First-principles data

WMo2N6 (space group P-62m, No. 189) was studied in DFT-r2SCAN, where its shear modulus equals 225 GPa and its Young's modulus equals 559 GPa.

Within r2SCAN+U, MgV3O7 (space group Pnma) is found to have a shear modulus of 40 GPa and a Young's modulus of 104 GPa.